First-principles data

r²SCAN with half a core hole predicts that an O atom (of a hydroxyl; neighbours Ga at 1.88 Å (which has 4 O), In at 2.17 Å (5 O); H at 0.977 Å; 0.98 Å from the defect) at interstitial H (charge +1; as a hydroxyl; nearest metals Ga at 2.3 Å, Zn at 2.5 Å, In at 2.6 Å, Ga at 2.8 Å and Zn at 3.4 Å) in low-density amorphous InGaZnO4 (5.24 g/cm³) (1 eV broadening, energy scale calibrated to ZnO's measured peak) (remark: such values missed their lab check; a learned potential made the glass; includes a lasting rearrangement of the glass) has an O K-edge XANES onset energy at σ = 0.25 Mb of 533.73 eV, a centre of gravity of the oxygen K-edge X-ray absorption spectrum over 528–548 eV of 540.15 eV and an E_peak of the O K-edge absorption (single peak) of 539.4 eV.